1. InGaS₃ (space group Cc): PET-OMat-S+D3(BJ) (machine-learned potential) (remark: doubtful: the cell and its end members may not have kept one structure) energy of mixing from Ga2S3 and In2S3 in the Cc structure 16 meV/atom